Calculated properties

Si dangling bond (backed by three C) with added S near the interface of nitrided SiO2 on the polar faces of 4H-SiC, 0.7 Å inside 4H-SiC at interface 1 with nitrided SiO₂ (Si face, (0001))
functional: HSE06
remark: one site in one model; its depth differs with its charge
total spin magnetization in charge state 0: 1 μB
d_min of the S atom (bond to Si, q = 0): 2.093 Å
IAO charge of the S atom, charge state 0: -0.18 e
largest atomic Hirshfeld spin population, on S, charge state 0: 0.77 μB